First-principles data

Crystal; Symmetry; Case; Theory; Remark; Result
K2O; P-3; (0001) surface, 18.1 Å film; PBE+D3(BJ); -; ionization potential 1.81 eV
Na4Ag3AuTe2Se2; Fmm2; -; r²SCAN; -; average electron effective mass 0.09 mₑ
hexagonal close-packed osmium; -; -; revPBE; -; "DOS within ~0.2 eV of EF 0.614 states/eV per atom; mean carrier speed at the Fermi energy 7.731 10⁵ m/s"
Al8Cu2AuAg; C222, No. 21; -; PET-MAD-S 1.6 (machine-learned potential); -; atomic volume 15.9 Å^3/atom
SnTl2Hf4; Cmmm, No. 65; -; PBEsol; -; mean bond length at the Sn site for 12-fold coordination 3.055 Å
Sc2V; P-6m2; (11-20) surface, 9.4 Å film; PET-OMat-S (machine-learned potential); -; γ_surf 1.18 J m-2
CoPtAl2; Pmc21; (010) surface, 15.5 Å film; PBEsol; -; DOS within ~0.2 eV of EF 0.718 states/eV per atom
hexagonal molybdenum phosphide; -; (11-20) surface, 9.7 Å thick film; PBEsol; doubtful: it includes the strain energy of another functional's geometry; γ_surf 2.71 J m-2